Relaxed structures from a DFT study of these cases:
- tricarbonyl(trimethylenemethane)ruthenium adsorbed on a full inhibitor layer of acetone (bound by acetone → C3H5O* + ½ H2; 3.4 per nm²) on bare TiN(100)
- the reaction Ru(tmm)(CO)3 → Ru(tmm)(CO)2* + CO* (Ru(tmm)(CO)3 = tricarbonyl(trimethylenemethane)ruthenium) at a full inhibitor layer of acetone (bound by acetone → C3H5O* + ½ H2; 3.4 per nm²) on bare TiN(100)
- the reaction [C3H5O]* + Ru(tmm)(CO)3 → [C3H5O]Ru(tmm)(CO)2* + CO (Ru(tmm)(CO)3 = tricarbonyl(trimethylenemethane)ruthenium) at a full inhibitor layer of acetone (bound by acetone → C3H5O* + ½ H2; 3.4 per nm²) on bare TiN(100)
- tricarbonyl(trimethylenemethane)ruthenium adsorbed on a full inhibitor layer of acetone (bound by acetone → C3H5O* + ½ H2; 3.4 per nm²), less one molecule per cell, on bare TiN(100)
- the reaction [C3H5O]* + Ru(tmm)(CO)3 → [C3H5O]Ru(tmm)(CO)2* + CO (Ru(tmm)(CO)3 = tricarbonyl(trimethylenemethane)ruthenium) at a full inhibitor layer of acetone (bound by acetone → C3H5O* + ½ H2; 3.4 per nm²), less one molecule per cell, on bare TiN(100)

They can include metastable forms and reference structures, such as a clean host or a free molecule. Learned potentials proposed many of the starting structures, and made any amorphous part.

A slab (C25H36N80O9RuTi80), relaxed in r2SCAN+rVV10 with the first 80 atoms held:
231
Lattice="13.3585 0 0 0 13.3585 0 0 0 27.5" pbc="T T F"
N 0 0 6
N 6.679 0 6
Ti 4.676 0.668 6
Ti 11.355 0.668 6
N 2.672 1.336 6
N 9.351 1.336 6
Ti 0.668 2.004 6
Ti 7.347 2.004 6
N 5.343 2.672 6
N 12.023 2.672 6
Ti 3.34 3.34 6
Ti 10.019 3.34 6
N 1.336 4.008 6
N 8.015 4.008 6
Ti 6.011 4.676 6
Ti 12.691 4.676 6
N 4.008 5.343 6
N 10.687 5.343 6
Ti 2.004 6.011 6
Ti 8.683 6.011 6
N 0 6.679 6
N 6.679 6.679 6
Ti 4.676 7.347 6
Ti 11.355 7.347 6
N 2.672 8.015 6
N 9.351 8.015 6
Ti 0.668 8.683 6
Ti 7.347 8.683 6
N 5.343 9.351 6
N 12.023 9.351 6
Ti 3.34 10.019 6
Ti 10.019 10.019 6
N 1.336 10.687 6
N 8.015 10.687 6
Ti 6.011 11.355 6
Ti 12.691 11.355 6
N 4.008 12.023 6
N 10.687 12.023 6
Ti 2.004 12.691 6
Ti 8.683 12.691 6
Ti 0 0 8.112
Ti 6.679 0 8.112
N 4.676 0.668 8.112
N 11.355 0.668 8.112
Ti 2.672 1.336 8.112
Ti 9.351 1.336 8.112
N 0.668 2.004 8.112
N 7.347 2.004 8.112
Ti 5.343 2.672 8.112
Ti 12.023 2.672 8.112
N 3.34 3.34 8.112
N 10.019 3.34 8.112
Ti 1.336 4.008 8.112
Ti 8.015 4.008 8.112
N 6.011 4.676 8.112
N 12.691 4.676 8.112
Ti 4.008 5.343 8.112
Ti 10.687 5.343 8.112
N 2.004 6.011 8.112
N 8.683 6.011 8.112
Ti 0 6.679 8.112
Ti 6.679 6.679 8.112
N 4.676 7.347 8.112
N 11.355 7.347 8.112
Ti 2.672 8.015 8.112
Ti 9.351 8.015 8.112
N 0.668 8.683 8.112
N 7.347 8.683 8.112
Ti 5.343 9.351 8.112
Ti 12.023 9.351 8.112
N 3.34 10.019 8.112
N 10.019 10.019 8.112
Ti 1.336 10.687 8.112
Ti 8.015 10.687 8.112
N 6.011 11.355 8.112
N 12.691 11.355 8.112
Ti 4.008 12.023 8.112
Ti 10.687 12.023 8.112
N 2.004 12.691 8.112
N 8.683 12.691 8.112
Ti 4.652 0.655 10.215
Ti 11.36 0.702 10.228
Ti 0.672 1.986 10.232
Ti 7.373 2.026 10.209
N 5.342 2.668 10.228
Ti 3.328 3.334 10.222
Ti 10.014 3.325 10.233
N 1.334 4.013 10.245
Ti 6.014 4.674 10.223
Ti 12.684 4.662 10.233
N 4.01 5.342 10.244
N 10.689 5.347 10.241
Ti 2.019 6.034 10.233
Ti 8.69 6.006 10.228
N 6.679 6.685 10.234
Ti 4.659 7.37 10.228
Ti 11.359 7.38 10.224
Ti 0.667 8.673 10.23
Ti 7.343 8.71 10.239
N 5.341 9.35 10.201
Ti 10.013 10.001 10.225
N 1.339 10.689 10.246
Ti 12.682 11.35 10.222
N 10.685 12.028 10.237
Ti 2.009 12.709 10.232
Ti 8.681 12.686 10.225
N 6.675 13.356 10.234
N 2.67 1.338 10.269
N 9.351 1.331 10.251
N 12.028 2.677 10.274
N 8.018 4.014 10.265
N 13.355 6.674 10.256
N 2.668 8.02 10.281
N 9.345 8.011 10.251
N 12.025 9.357 10.266
Ti 3.355 10.005 10.265
N 8.014 10.692 10.271
Ti 6.004 11.324 10.252
N 4.005 12.013 10.26
N 13.354 13.354 10.255
Ti 5.341 2.674 12.209
Ti 1.34 4.006 12.228
Ti 10.677 5.334 12.225
Ti 6.691 6.658 12.209
Ti 1.334 10.672 12.229
Ti 10.671 12.023 12.213
Ti 6.688 13.342 12.209
Ti 0.011 0.004 12.333
N 4.701 0.675 12.287
N 11.329 0.662 12.301
Ti 9.352 1.362 12.335
N 0.693 2.007 12.324
N 7.32 1.99 12.287
N 10.037 3.348 12.329
Ti 4.027 5.347 12.315
N 1.991 5.992 12.326
Ti 13.346 6.693 12.285
N 4.682 7.334 12.261
N 11.339 7.345 12.309
Ti 9.352 8.036 12.336
N 0.682 8.677 12.328
N 7.35 8.666 12.282
Ti 5.337 9.355 12.316
N 10.032 10.03 12.317
N 12.682 11.366 12.336
Ti 4.005 12.041 12.346
N 1.985 12.684 12.325
N 8.678 12.698 12.347
Ti 2.679 1.342 12.444
N 3.342 3.351 12.356
N 6.018 4.67 12.355
N 12.688 4.685 12.365
N 8.68 6.014 12.351
N 3.304 10.02 12.378
N 6.018 11.386 12.368
Ti 12.026 2.671 12.456
Ti 7.982 4.014 12.45
Ti 2.681 7.994 12.488
Ti 12.013 9.373 12.473
Ti 7.998 10.693 12.463
O 2.978 1.142 14.393
O 12.23 2.427 14.389
O 8.091 3.771 14.389
O 2.862 7.598 14.428
C 5.434 9.326 14.423
O 12.177 9.267 14.361
O 8.157 10.491 14.4
H 8.066 1.113 14.54
H 7.99 7.84 14.472
H 11.996 13.133 14.473
H 5.328 6.578 14.567
H 11.581 6.733 14.668
H 2.662 11.885 14.691
C 12.923 0.203 14.832
C 8.973 1.619 14.847
H 5.464 1.699 14.842
C 4.502 5.916 14.79
C 8.901 8.287 14.849
C 3.661 12.278 14.838
C 3.84 0.284 14.863
H 1.287 5.499 14.908
C 3.228 6.417 14.875
C 12.999 1.568 14.999
C 8.957 2.989 14.982
C 8.938 9.652 15.03
C 12.795 8.396 15.138
H 10.556 4.383 15.186
C 12.469 7.079 15.177
H 1.323 2.821 15.308
H 4.739 4.982 15.283
H 1.277 9.445 15.33
H 9.68 1.048 15.436
H 10.525 11.015 15.441
H 4.372 11.66 15.37
H 0.201 12.93 15.439
C 5.081 0.879 15.46
C 2.171 5.592 15.543
H 9.526 7.67 15.482
H 5.865 0.139 15.622
O 5.539 9.341 15.566
C 9.954 3.723 15.82
H 2.551 4.608 15.811
C 0.652 2.198 15.902
H 12.938 6.426 15.896
C 0.509 9.012 15.979
C 9.891 10.303 15.978
H 4.828 1.317 16.431
H 1.246 1.466 16.444
H 10.624 3.058 16.357
H 9.407 4.359 16.52
H 1.848 6.099 16.456
H 10.521 9.582 16.493
H 0.125 2.853 16.601
H 0.987 8.294 16.643
H 0.075 9.822 16.572
H 9.308 10.873 16.707
H 2.972 10.132 17.085
H 3.593 7.753 17.333
Ru 5.689 9.61 17.736
C 6.567 11.278 17.714
O 7.074 12.31 17.784
C 7.258 8.592 18.031
C 3.58 10.355 17.956
C 4.174 8.018 18.21
O 8.186 7.979 18.321
H 3.495 11.357 18.357
H 4.555 7.2 18.808
C 3.962 9.288 18.819
C 4.997 9.655 19.763
H 4.96 10.642 20.208
H 5.412 8.88 20.397

A slab (C24H36N80O8RuTi80), relaxed in r2SCAN+rVV10 with the first 80 atoms held:
229
Lattice="13.3585 0 0 0 13.3585 0 0 0 27.5" pbc="T T F"
N 0 0 6
N 6.679 0 6
Ti 4.676 0.668 6
Ti 11.355 0.668 6
N 2.672 1.336 6
N 9.351 1.336 6
Ti 0.668 2.004 6
Ti 7.347 2.004 6
N 5.343 2.672 6
N 12.023 2.672 6
Ti 3.34 3.34 6
Ti 10.019 3.34 6
N 1.336 4.008 6
N 8.015 4.008 6
Ti 6.011 4.676 6
Ti 12.691 4.676 6
N 4.008 5.343 6
N 10.687 5.343 6
Ti 2.004 6.011 6
Ti 8.683 6.011 6
N 0 6.679 6
N 6.679 6.679 6
Ti 4.676 7.347 6
Ti 11.355 7.347 6
N 2.672 8.015 6
N 9.351 8.015 6
Ti 0.668 8.683 6
Ti 7.347 8.683 6
N 5.343 9.351 6
N 12.023 9.351 6
Ti 3.34 10.019 6
Ti 10.019 10.019 6
N 1.336 10.687 6
N 8.015 10.687 6
Ti 6.011 11.355 6
Ti 12.691 11.355 6
N 4.008 12.023 6
N 10.687 12.023 6
Ti 2.004 12.691 6
Ti 8.683 12.691 6
Ti 0 0 8.112
Ti 6.679 0 8.112
N 4.676 0.668 8.112
N 11.355 0.668 8.112
Ti 2.672 1.336 8.112
Ti 9.351 1.336 8.112
N 0.668 2.004 8.112
N 7.347 2.004 8.112
Ti 5.343 2.672 8.112
Ti 12.023 2.672 8.112
N 3.34 3.34 8.112
N 10.019 3.34 8.112
Ti 1.336 4.008 8.112
Ti 8.015 4.008 8.112
N 6.011 4.676 8.112
N 12.691 4.676 8.112
Ti 4.008 5.343 8.112
Ti 10.687 5.343 8.112
N 2.004 6.011 8.112
N 8.683 6.011 8.112
Ti 0 6.679 8.112
Ti 6.679 6.679 8.112
N 4.676 7.347 8.112
N 11.355 7.347 8.112
Ti 2.672 8.015 8.112
Ti 9.351 8.015 8.112
N 0.668 8.683 8.112
N 7.347 8.683 8.112
Ti 5.343 9.351 8.112
Ti 12.023 9.351 8.112
N 3.34 10.019 8.112
N 10.019 10.019 8.112
Ti 1.336 10.687 8.112
Ti 8.015 10.687 8.112
N 6.011 11.355 8.112
N 12.691 11.355 8.112
Ti 4.008 12.023 8.112
Ti 10.687 12.023 8.112
N 2.004 12.691 8.112
N 8.683 12.691 8.112
N 6.677 -0.001 10.236
Ti 4.651 0.655 10.212
Ti 11.357 0.696 10.227
Ti 0.663 1.983 10.22
Ti 7.369 2.022 10.214
N 5.343 2.669 10.227
Ti 3.335 3.344 10.219
Ti 10.009 3.323 10.231
N 1.331 4.009 10.23
Ti 6.016 4.676 10.226
Ti 12.681 4.671 10.224
N 4.011 5.342 10.25
N 10.684 5.346 10.237
Ti 2.016 6.03 10.219
Ti 8.683 6.008 10.231
N 6.678 6.687 10.242
N 13.355 6.673 10.249
Ti 4.657 7.349 10.23
Ti 11.357 7.375 10.222
Ti 0.672 8.664 10.223
Ti 7.355 8.704 10.24
N 5.343 9.347 10.24
Ti 3.349 10.019 10.239
Ti 10.013 10.001 10.232
N 1.337 10.687 10.242
Ti 6.01 11.337 10.247
Ti 12.685 11.353 10.229
N 10.686 12.024 10.24
Ti 2.008 12.707 10.225
Ti 8.683 12.682 10.238
N 2.666 1.341 10.257
N 9.349 1.328 10.251
N 12.022 2.676 10.267
N 8.015 4.013 10.269
N 2.672 8.02 10.263
N 9.347 8.011 10.25
N 12.029 9.355 10.264
N 8.015 10.689 10.278
N 4.006 12.017 10.253
N 13.352 13.353 10.254
Ti 5.339 2.67 12.209
Ti 1.324 4.004 12.204
Ti 10.672 5.334 12.216
Ti 6.687 6.673 12.227
Ti 1.339 10.681 12.221
Ti 10.675 12.014 12.222
Ti 6.691 13.344 12.213
Ti 0.006 0.006 12.331
N 4.694 0.682 12.28
N 11.331 0.66 12.305
Ti 9.352 1.354 12.332
N 0.683 2.011 12.31
N 7.319 1.987 12.295
N 3.334 3.346 12.329
N 10.032 3.349 12.327
N 12.683 4.681 12.346
N 1.978 5.998 12.292
Ti 0.004 6.68 12.318
N 4.69 7.34 12.312
N 11.34 7.336 12.302
Ti 9.371 8.046 12.34
N 0.696 8.68 12.301
N 7.336 8.668 12.333
Ti 5.323 9.361 12.29
N 10.04 10.034 12.316
Ti 4.01 12.052 12.337
N 1.985 12.683 12.32
Ti 2.656 1.354 12.407
Ti 12.02 2.675 12.442
N 6.009 4.675 12.374
Ti 4.03 5.34 12.351
N 8.681 6.016 12.355
Ti 2.675 7.988 12.42
Ti 12.047 9.343 12.423
N 3.322 10.026 12.351
Ti 7.989 10.684 12.419
N 6.01 11.368 12.391
N 12.689 11.36 12.356
N 8.68 12.693 12.371
Ti 7.982 4.009 12.451
H 2.738 5.066 14.266
O 2.853 1.179 14.37
O 12.226 2.475 14.379
O 8.099 3.771 14.397
H 12.139 6.472 14.435
O 2.872 7.739 14.418
O 12.337 9.118 14.359
H 8.116 1.108 14.52
O 5.225 9.379 14.51
O 8.197 10.428 14.548
H 12.066 13.191 14.492
H 8.433 7.8 14.638
H 5.142 2.113 14.719
C 3.618 5.506 14.723
C 3.816 0.422 14.803
C 13.043 6.914 14.836
C 9.349 8.366 14.779
H 10.982 10.947 14.795
H 2.782 11.927 14.767
C 3.752 12.406 14.84
C 12.98 0.285 14.855
C 9.002 1.629 14.86
C 13.022 1.652 15.003
C 8.966 2.999 14.995
C 13.09 8.279 15.005
C 9.242 9.729 14.957
C 3.484 6.844 15.102
H 5.949 0.581 15.18
H 10.546 4.412 15.211
H 10.181 7.846 15.236
C 5.036 1.169 15.265
H 1.264 3.024 15.33
H 4.556 11.862 15.317
H 9.727 1.066 15.434
H 4.142 4.852 15.413
H 0.316 6.283 15.448
H 1.361 9.592 15.423
C 5.832 9.764 15.425
H 0.281 13.031 15.457
C 10.304 10.587 15.576
C 9.951 3.743 15.841
C 0.643 2.333 15.907
C 0.674 8.937 15.967
H 9.827 11.451 16.035
H 4.917 1.445 16.317
H 10.919 10.056 16.299
H 1.291 1.633 16.427
H 10.628 3.084 16.377
H 5.161 7.063 16.422
C 4.093 7.289 16.406
H 9.393 4.37 16.54
H 1.256 8.221 16.541
H 0.077 2.93 16.628
H 3.946 8.353 16.572
H 0.087 9.564 16.643
Ru 7.056 10.249 16.726
H 7.42 13.113 16.856
C 7.51 8.474 17.138
H 5.634 12.725 17.117
H 3.644 6.726 17.228
C 6.667 12.431 17.239
O 7.719 7.407 17.514
H 9.128 11.744 18.081
C 6.987 11.573 18.326
H 4.946 10.816 18.405
C 8.323 11.099 18.41
C 5.988 10.553 18.554
H 8.575 10.369 19.169
H 6.174 9.807 19.317

A slab (C22H31N80O8RuTi80), relaxed in r2SCAN+rVV10 with the first 80 atoms held:
222
Lattice="13.3585 0 0 0 13.3585 0 0 0 27.5" pbc="T T F"
N 0 0 6
N 6.679 0 6
Ti 4.676 0.668 6
Ti 11.355 0.668 6
N 2.672 1.336 6
N 9.351 1.336 6
Ti 0.668 2.004 6
Ti 7.347 2.004 6
N 5.343 2.672 6
N 12.023 2.672 6
Ti 3.34 3.34 6
Ti 10.019 3.34 6
N 1.336 4.008 6
N 8.015 4.008 6
Ti 6.011 4.676 6
Ti 12.691 4.676 6
N 4.008 5.343 6
N 10.687 5.343 6
Ti 2.004 6.011 6
Ti 8.683 6.011 6
N 0 6.679 6
N 6.679 6.679 6
Ti 4.676 7.347 6
Ti 11.355 7.347 6
N 2.672 8.015 6
N 9.351 8.015 6
Ti 0.668 8.683 6
Ti 7.347 8.683 6
N 5.343 9.351 6
N 12.023 9.351 6
Ti 3.34 10.019 6
Ti 10.019 10.019 6
N 1.336 10.687 6
N 8.015 10.687 6
Ti 6.011 11.355 6
Ti 12.691 11.355 6
N 4.008 12.023 6
N 10.687 12.023 6
Ti 2.004 12.691 6
Ti 8.683 12.691 6
Ti 0 0 8.112
Ti 6.679 0 8.112
N 4.676 0.668 8.112
N 11.355 0.668 8.112
Ti 2.672 1.336 8.112
Ti 9.351 1.336 8.112
N 0.668 2.004 8.112
N 7.347 2.004 8.112
Ti 5.343 2.672 8.112
Ti 12.023 2.672 8.112
N 3.34 3.34 8.112
N 10.019 3.34 8.112
Ti 1.336 4.008 8.112
Ti 8.015 4.008 8.112
N 6.011 4.676 8.112
N 12.691 4.676 8.112
Ti 4.008 5.343 8.112
Ti 10.687 5.343 8.112
N 2.004 6.011 8.112
N 8.683 6.011 8.112
Ti 0 6.679 8.112
Ti 6.679 6.679 8.112
N 4.676 7.347 8.112
N 11.355 7.347 8.112
Ti 2.672 8.015 8.112
Ti 9.351 8.015 8.112
N 0.668 8.683 8.112
N 7.347 8.683 8.112
Ti 5.343 9.351 8.112
Ti 12.023 9.351 8.112
N 3.34 10.019 8.112
N 10.019 10.019 8.112
Ti 1.336 10.687 8.112
Ti 8.015 10.687 8.112
N 6.011 11.355 8.112
N 12.691 11.355 8.112
Ti 4.008 12.023 8.112
Ti 10.687 12.023 8.112
N 2.004 12.691 8.112
N 8.683 12.691 8.112
N 6.677 0.005 10.232
Ti 4.647 0.658 10.212
Ti 11.356 0.698 10.229
Ti 0.673 1.975 10.23
Ti 7.369 2.021 10.216
N 5.343 2.669 10.229
Ti 3.337 3.344 10.225
Ti 10.012 3.331 10.236
N 1.334 4.005 10.236
Ti 6.019 4.674 10.227
Ti 12.683 4.659 10.222
N 4.009 5.338 10.244
N 10.687 5.342 10.243
Ti 2.014 6.028 10.223
Ti 8.687 6.005 10.229
N 6.677 6.683 10.235
N 13.354 6.674 10.244
Ti 4.645 7.339 10.218
Ti 11.345 7.354 10.235
N 9.351 8.008 10.25
Ti 0.692 8.669 10.24
Ti 7.371 8.692 10.216
N 5.34 9.348 10.234
N 12.026 9.356 10.239
Ti 3.322 10.029 10.238
Ti 9.989 10.009 10.216
Ti 6.017 11.35 10.226
Ti 12.704 11.371 10.238
N 10.69 12.026 10.234
Ti 2.009 12.698 10.242
Ti 8.687 12.688 10.227
N 13.356 -0.001 10.257
N 2.67 1.338 10.27
N 9.351 1.334 10.253
N 12.026 2.673 10.271
N 8.017 4.013 10.27
N 2.673 8.021 10.269
N 1.333 10.689 10.253
N 8.009 10.692 10.262
N 4.007 12.017 10.252
Ti 5.341 2.68 12.211
Ti 1.337 3.996 12.212
Ti 10.681 5.348 12.232
Ti 6.691 6.669 12.212
Ti 12.03 9.347 12.218
Ti 5.341 9.354 12.216
Ti 10.673 12.015 12.213
Ti 6.688 13.347 12.206
Ti 0.008 0.009 12.335
N 4.705 0.676 12.279
N 11.334 0.659 12.313
Ti 9.355 1.358 12.332
N 0.695 2.009 12.32
N 7.321 1.99 12.298
N 3.338 3.344 12.347
N 10.036 3.351 12.332
N 12.691 4.678 12.338
Ti 4.009 5.351 12.322
N 1.99 5.998 12.307
Ti 0.001 6.673 12.269
N 4.702 7.351 12.285
Ti 9.36 8.044 12.341
N 7.324 8.667 12.306
N 10.037 10.031 12.299
Ti 1.323 10.675 12.278
Ti 4.02 12.029 12.333
N 1.989 12.683 12.334
Ti 2.688 1.338 12.44
Ti 12.021 2.677 12.444
Ti 7.986 4.011 12.447
N 6.007 4.68 12.378
N 8.68 6.018 12.353
N 11.354 7.353 12.383
Ti 2.672 8.02 12.424
N 0.662 8.676 12.388
N 3.341 10.021 12.36
Ti 7.977 10.695 12.414
N 12.674 11.35 12.374
N 6.009 11.358 12.374
N 8.68 12.696 12.353
O 3.018 1.132 14.403
O 12.231 2.48 14.384
O 8.094 3.783 14.404
O 2.975 7.773 14.418
O 8.094 10.444 14.408
H 8.102 1.119 14.541
H 12.114 13.187 14.53
H 2.637 5.154 14.718
O 0.041 6.471 14.703
H 2.814 11.864 14.664
H 5.504 1.762 14.82
C 3.647 5.534 14.809
C 3.858 6.896 14.801
H 8.169 7.81 14.763
C 9.109 8.345 14.83
H 5.447 8.367 14.783
C 9.092 9.725 14.826
O 1.012 10.465 14.822
H 10.341 11.462 14.755
C 3.791 12.294 14.823
C 3.913 0.306 14.86
C 13.023 0.304 14.876
C 8.995 1.639 14.866
C 13.057 1.673 14.99
C 8.966 3.008 14.992
H 1.342 3.016 15.189
H 10.551 4.422 15.183
H 4.394 4.884 15.249
H 5.98 6.701 15.176
H 11.213 9.977 15.25
C 5.178 7.437 15.29
H 9.938 7.831 15.302
C 10.271 10.523 15.312
H 4.548 11.684 15.3
H 9.722 1.077 15.439
C 5.135 0.948 15.453
H 0.361 13.071 15.454
H 5.938 0.232 15.632
C 0.19 7.155 15.62
C 0.749 9.753 15.687
C 0.721 2.378 15.827
C 9.966 3.752 15.823
H 10.652 3.093 16.348
H 4.862 1.405 16.409
H 1.375 1.694 16.362
H 5.107 7.668 16.356
H 10.104 10.799 16.357
H 0.195 3.031 16.528
H 9.418 4.377 16.533
Ru 0.411 8.423 17.015
H 2.894 7.087 17.212
H 3.193 8.906 17.236
C 2.56 8.072 17.514
C 11.922 8.659 17.48
O 10.862 8.749 17.899
H 1.092 6.113 18.537
C 1.695 8.194 18.642
H 1.761 10.362 18.62
C 0.771 7.113 18.801
C 1.149 9.498 18.849
H 0.007 7.185 19.564
H 0.393 9.635 19.611

A slab (C22H31N80O8RuTi80), relaxed in r2SCAN+rVV10 with the first 80 atoms held:
222
Lattice="13.3585 0 0 0 13.3585 0 0 0 27.5" pbc="T T F"
N 0 0 6
N 6.679 0 6
Ti 4.676 0.668 6
Ti 11.355 0.668 6
N 2.672 1.336 6
N 9.351 1.336 6
Ti 0.668 2.004 6
Ti 7.347 2.004 6
N 5.343 2.672 6
N 12.023 2.672 6
Ti 3.34 3.34 6
Ti 10.019 3.34 6
N 1.336 4.008 6
N 8.015 4.008 6
Ti 6.011 4.676 6
Ti 12.691 4.676 6
N 4.008 5.343 6
N 10.687 5.343 6
Ti 2.004 6.011 6
Ti 8.683 6.011 6
N 0 6.679 6
N 6.679 6.679 6
Ti 4.676 7.347 6
Ti 11.355 7.347 6
N 2.672 8.015 6
N 9.351 8.015 6
Ti 0.668 8.683 6
Ti 7.347 8.683 6
N 5.343 9.351 6
N 12.023 9.351 6
Ti 3.34 10.019 6
Ti 10.019 10.019 6
N 1.336 10.687 6
N 8.015 10.687 6
Ti 6.011 11.355 6
Ti 12.691 11.355 6
N 4.008 12.023 6
N 10.687 12.023 6
Ti 2.004 12.691 6
Ti 8.683 12.691 6
Ti 0 0 8.112
Ti 6.679 0 8.112
N 4.676 0.668 8.112
N 11.355 0.668 8.112
Ti 2.672 1.336 8.112
Ti 9.351 1.336 8.112
N 0.668 2.004 8.112
N 7.347 2.004 8.112
Ti 5.343 2.672 8.112
Ti 12.023 2.672 8.112
N 3.34 3.34 8.112
N 10.019 3.34 8.112
Ti 1.336 4.008 8.112
Ti 8.015 4.008 8.112
N 6.011 4.676 8.112
N 12.691 4.676 8.112
Ti 4.008 5.343 8.112
Ti 10.687 5.343 8.112
N 2.004 6.011 8.112
N 8.683 6.011 8.112
Ti 0 6.679 8.112
Ti 6.679 6.679 8.112
N 4.676 7.347 8.112
N 11.355 7.347 8.112
Ti 2.672 8.015 8.112
Ti 9.351 8.015 8.112
N 0.668 8.683 8.112
N 7.347 8.683 8.112
Ti 5.343 9.351 8.112
Ti 12.023 9.351 8.112
N 3.34 10.019 8.112
N 10.019 10.019 8.112
Ti 1.336 10.687 8.112
Ti 8.015 10.687 8.112
N 6.011 11.355 8.112
N 12.691 11.355 8.112
Ti 4.008 12.023 8.112
Ti 10.687 12.023 8.112
N 2.004 12.691 8.112
N 8.683 12.691 8.112
N 6.678 0.004 10.235
Ti 4.65 0.657 10.215
Ti 11.356 0.698 10.227
Ti 0.671 1.975 10.23
Ti 7.368 2.021 10.217
N 5.343 2.669 10.231
Ti 3.337 3.343 10.228
Ti 10.013 3.33 10.235
N 1.334 4.006 10.237
Ti 6.018 4.674 10.227
Ti 12.685 4.665 10.226
N 4.008 5.338 10.248
N 10.687 5.342 10.242
Ti 2.012 6.03 10.225
Ti 8.686 6.005 10.227
N 6.675 6.684 10.236
N 13.354 6.674 10.237
Ti 4.644 7.339 10.223
Ti 11.347 7.355 10.234
N 9.35 8.008 10.247
Ti 0.69 8.659 10.235
Ti 7.369 8.696 10.219
N 5.342 9.348 10.235
N 12.026 9.356 10.241
Ti 3.332 10.026 10.228
Ti 9.989 10.008 10.218
N 1.333 10.689 10.246
Ti 6.02 11.35 10.231
Ti 12.696 11.375 10.233
N 4.009 12.017 10.249
N 10.688 12.026 10.235
Ti 2.012 12.708 10.23
Ti 8.687 12.686 10.231
N 13.355 0 10.255
N 2.671 1.341 10.269
N 9.35 1.333 10.254
N 12.026 2.675 10.27
N 8.016 4.012 10.269
N 2.672 8.021 10.269
N 8.011 10.692 10.268
Ti 5.34 2.679 12.214
Ti 1.337 3.995 12.213
Ti 10.681 5.345 12.231
Ti 6.689 6.667 12.213
Ti 5.34 9.355 12.219
Ti 12.034 9.352 12.222
Ti 1.33 10.68 12.234
Ti 10.674 12.018 12.214
Ti 6.688 13.342 12.212
Ti 0.008 0.005 12.335
N 4.703 0.672 12.286
N 11.334 0.66 12.309
Ti 9.354 1.361 12.332
N 0.695 2.008 12.319
N 7.32 1.989 12.299
N 10.036 3.351 12.331
N 12.69 4.677 12.34
Ti 4.01 5.358 12.326
N 1.99 5.998 12.302
N 8.679 6.015 12.347
Ti 0.001 6.677 12.275
N 4.699 7.353 12.301
Ti 9.361 8.035 12.336
N 7.323 8.671 12.304
N 10.041 10.026 12.305
Ti 4.015 12.028 12.329
N 1.988 12.682 12.318
Ti 2.685 1.337 12.442
Ti 12.023 2.677 12.443
N 3.337 3.343 12.351
Ti 7.986 4.013 12.448
N 6.007 4.68 12.377
N 11.351 7.355 12.377
Ti 2.664 8.026 12.434
N 0.664 8.69 12.389
N 3.336 10.022 12.352
Ti 7.991 10.688 12.437
N 12.682 11.349 12.384
N 6.01 11.356 12.386
N 8.681 12.694 12.357
O 2.99 1.101 14.402
O 12.237 2.48 14.384
O 8.098 3.791 14.402
O 2.903 7.775 14.424
O 8.194 10.429 14.422
H 12.08 13.194 14.512
H 8.104 1.13 14.551
O 0.015 6.585 14.575
H 2.638 5.141 14.673
H 8.02 7.783 14.68
H 2.651 11.838 14.674
H 5.503 1.605 14.813
C 3.628 5.552 14.82
C 3.79 6.922 14.85
C 8.997 8.23 14.805
H 5.407 8.346 14.807
C 3.652 12.223 14.818
C 3.846 0.227 14.851
C 12.996 0.291 14.867
C 8.997 1.649 14.874
C 9.104 9.605 14.851
H 10.607 11.143 14.865
C 13.046 1.658 14.992
C 8.972 3.018 14.993
H 1.323 3.007 15.242
H 10.561 4.43 15.17
H 4.371 4.921 15.293
H 9.754 7.63 15.295
H 4.373 11.578 15.306
C 5.102 0.803 15.442
H 9.724 1.088 15.448
C 5.045 7.517 15.424
C 10.334 10.247 15.43
H 5.836 6.776 15.549
H 11.182 9.561 15.465
H 0.31 13.042 15.457
H 5.87 0.046 15.608
C 0.083 6.996 15.65
C 9.974 3.768 15.817
C 0.703 2.343 15.854
H 10.66 3.112 16.346
H 4.856 1.262 16.404
H 1.356 1.647 16.374
H 4.816 7.942 16.405
O 0.671 10.546 16.383
H 9.429 4.401 16.522
H 10.114 10.573 16.451
H 0.164 2.969 16.572
C 0.451 9.497 16.783
H 2.722 6.504 17.248
Ru 0.152 7.709 17.403
C 11.625 7.811 17.731
H 0.897 5.01 17.926
C 2.295 7.269 17.883
O 10.514 7.854 18
H 2.886 8.165 18.03
C 0.497 5.807 18.541
C 1.358 6.894 18.893
H 13.047 5.539 19.209
C 0.718 7.985 19.559
H 1.287 8.886 19.749
H 13.271 7.775 20.251
